DFT results

[r²SCAN+rVV10] clean (-111) facet of m-HfO2, ligand transfer O* + CH3COCl → O-CO(CH3)* + Cl*, which hands Cl to a top Hf atom (originally bonded to 6 O), 1.31 nm² cell: length of the new Cl-Hf bond in the product = 2.45 Å, length of the new C-O bond in the product = 1.31 Å